Computed values

Calculations on the gas-phase dissociative ionization e⁻ + SeH(NHMe) → SeH + NHMe⁺ (rearranged) + 2 e⁻ with CCSD(T)//ωB97X-D3(BJ) (remark: not checked against measurements) yield a thermochemical threshold at 0 K of 8.15 eV.